DFT results

## polar orthorhombic (Pca21) HfO₂ with Sc on 6.25% of the cation sites and compensating vacancies on 1.56% of the O sites, (111) film at 0% biaxial strain, one quasi-random Hf30Sc2O63 cell, lowest unconstrained path found for polarization reversal in 32 formula units
HSE06 on r2SCAN+rVV10 geometries results
remark: not checked against measurements
ferroelectric switching energy barrier: 40.2 meV per formula unit

## wz-GaN with a cation-site Cr concentration of 25%, stress-free, one quasi-random Ga36Cr12N48 cell, uniform polarization reversal through the layered hexagonal structure
DFT-LDA results
remark: not checked against measurements; a structure has almost no gap, so the k-mesh may be too coarse; an electronic state is unsure; a structure wasn't relaxed in its final electronic state
ferroelectric switching energy barrier: 276.9 meV per formula unit
E_reversed − E_initial (dopants fixed in place): 0.9 meV per formula unit

## wurtzite Al₀.₆₇Sc₀.₃₃N with 8.33% Zn on the cation sublattice and 8.33% O on the anion sublattice, stress-free, one quasi-random Al28Sc16Zn4N44O4 cell, lowest unconstrained path found for polarization reversal in 48 formula units
GGA-PBEsol results
remark: not checked against measurements
ferroelectric switching energy barrier: 52.1 meV per formula unit

## gallium- and gadolinium-codoped wurtzite AlN, with 12.5% and 12.5% of cation sites occupied, respectively, stress-free, one quasi-random Al36Ga6Gd6N48 cell, uniform polarization reversal through the layered hexagonal structure
HSE06 on r2SCAN+rVV10 geometries results
remark: not checked against measurements
ferroelectric switching energy barrier: 263.4 meV per formula unit

## Ca,Ta-codoped polar orthorhombic HfO₂ (Pca2₁) with 3.12% Ca and 6.25% Ta on the cation sites, stress-free, one quasi-random Hf29Ta2CaO64 cell, uniform polarization reversal through the tetragonal structure
GGA-PBEsol results
remark: not checked against measurements
ferroelectric switching energy barrier: 70.4 meV per formula unit
E_reversed − E_initial (dopants fixed in place): -3.8 meV per formula unit
spontaneous polarization Ps (half the switched charge along c): 54.4 μC/cm²

## wurtzite AlN with Mg on 8.33% of the cation sites and Hf on 8.33% of the cation sites, (0001) film at -3% biaxial strain, one quasi-random Al40Mg4Hf4N48 cell, uniform polarization reversal through the layered hexagonal structure
HSE06 on r2SCAN+rVV10 geometries results
remark: not checked against measurements
ferroelectric switching energy barrier: 557.1 meV per formula unit

## magnesium- and tungsten-codoped wurtzite GaN, with 12.5% and 4.17% of cation sites occupied, respectively, stress-free, one quasi-random Ga40Mg6W2N48 cell, lowest unconstrained path found for polarization reversal in 48 formula units
GGA-PBEsol results
remark: not checked against measurements
ferroelectric switching energy barrier: 95.1 meV per formula unit

## polar orthorhombic (Pca21) Hf₀.₅Zr₀.₅O₂ with Ag on 6.25% of the cation sites and compensating vacancies on 4.69% of the O sites, stress-free, one quasi-random Hf15Zr15Ag2O61 cell, lowest unconstrained path found for polarization reversal in 32 formula units
DFT-LDA results
remark: not checked against measurements; its saddle is one of uniform reversal
ferroelectric switching energy barrier: 14.1 meV per formula unit

## polar orthorhombic (Pca21) HfO₂ with Be on 3.12% of the cation sites and compensating vacancies on 1.56% of the O sites, (001) film at -2% biaxial strain, one quasi-random Hf31BeO63 cell, uniform polarization reversal with the polar and spacer layers swapping roles
r²SCAN results
remark: not checked against measurements
ferroelectric switching energy barrier: 64.3 meV per formula unit
E_reversed − E_initial (dopants fixed in place): -9.8 meV per formula unit
spontaneous polarization Ps (half the switched charge along c): 51.5 μC/cm²

## wurtzite GaN with Zn on 8.33% of the cation sites and Sn on 8.33% of the cation sites, stress-free, one quasi-random Ga40Zn4Sn4N48 cell, uniform polarization reversal through the layered hexagonal structure
DFT-LDA results
remark: not checked against measurements
ferroelectric switching energy barrier: 421.4 meV per formula unit
E_reversed − E_initial (dopants fixed in place): 1.3 meV per formula unit
spontaneous polarization Ps (half the switched charge along c): 133.2 μC/cm²

## polar orthorhombic (Pca21) ZrO2 with Pr on 6.25% of the cation sites and compensating vacancies on 1.56% of the O sites, stress-free, one quasi-random Zr30Pr2O63 cell, uniform polarization reversal with oxygen crossing the cation planes, through Pbcm
r²SCAN results
remark: not checked against measurements
ferroelectric switching energy barrier: 135.0 meV per formula unit
E_reversed − E_initial (dopants fixed in place): 4.8 meV per formula unit
spontaneous polarization Ps (half the switched charge along c): 67.0 μC/cm²

## wz-BeO with a cation-site Mg concentration of 41.7%, stress-free, one quasi-random Be28Mg20O48 cell, lowest unconstrained path found for polarization reversal in 48 formula units
HSE06 on r2SCAN+rVV10 geometries results
remark: not checked against measurements; the saddle is unconfirmed
ferroelectric switching energy barrier: 21.1 meV per formula unit